Computed values

[HSE06] L12 PtPd3, (001) in-plane biaxial strain of -2%: theoretical VBM–CBM gap = 0.00 eV
[r²SCAN+D3(BJ)-ATM] Y6Zn3AlGa2 (Immm, No. 71): theoretical VBM–CBM gap = 0.00 eV
[r²SCANh] TiSnS2Se2 (C2): theoretical VBM–CBM gap = 1.50 eV
[rev-vdW-DF2] YMnPb (P63/mmc, No. 194), lattice fixed to that of ScMnPb: theoretical VBM–CBM gap = 0.00 eV